Computed values

Task: estimate the DFT-HSE06 result for an O vacancy near the nitrided SiO2/4H-SiC interface (polar faces) (in amorphous SiO2, 3.0 Å from interface 1 (nitrided SiO2 on Si-face 4H-SiC(0001)), site bonded to 2 Si) (remark: one site in one model).
Answer: net spin magnetic moment in charge state +1 1 μ_B, closest Si–Si distance across the vacancy at charge +1 4.13 Å and maximum Hirshfeld spin moment on a single atom (Si), charge state +1 0.60 μ_B

Task: estimate the DFT-HSE06 result for Mg on In's site with added H near the interface of amorphous Al2O3 on bixbyite In2O3(001) (3.8 Å into the bixbyite In2O3 from interface 1) (remark: one site in one model; the passivant doesn't stay bonded at the defect).
Answer: net spin magnetic moment in charge state +2 0.00 μ_B